DFT-PBE run on Cs2PbSnCl6 [P4/mmm] finished: lattice constant a = 5.682 Å, lattice constant c = 11.35 Å, density = 3.644 g/cm³, mean distance to the nearest neighbour = 3.057 Å, mean distance from Cl to its 2 nearest neighbours = 2.840 Å
vdW-DF run on Ni6Co [C2/m] finished: net moment = 0.76 μB/atom
DFT-PBE run on wurtzite CuCl(11-20) slab [P6_3mc], 7.6 Å film finished: electron affinity = 3.62 eV
DFT-PBE run on AgAu5(110) slab [C2/m], 5.4 Å film finished: work function = 5.02 eV